DFT results

Calculations on a surface Hf atom (bonded to 6 O, and to N of the adsorbate; 1.8 Å below the adsorbate-free surface's top heavy atom; one of 2 alike) beside the adsorbed product of the step O-H* + Sn(NMe2)4 → O-Sn(NMe2)3* + HNMe2 on monoclinic HfO2(-111) hydroxylated to 2.3 bridged and 2.3 terminal OH groups/nm² (coverage 0.76 per nm²) with r²SCAN ΔSCF on r²SCAN+rVV10 geometries (remark: its lab check passed, but had no case like this; its calibration, in a metal, may not carry over; the product may have lower forms; less sure, as electrons probably drifted into a level that the hole pulls down; less sure for a transition metal in a compound) yield a core-level Hf 4f7/2 binding energy (from the vacuum level of the adsorbate-free surface, calibrated to one measured line) of 21.39 eV.